Task: estimate the r2SCAN meta-GGA result for the (100) surface of tetragonal TaVN [P4/nmm] (6.1 Å film) (remark: doubtful).
Answer: WF 3.90 eV

Task: estimate the PW91 result for the (010) surface of orthorhombic In2Ga [Fmmm] (11.9 Å film).
Answer: WF 3.77 eV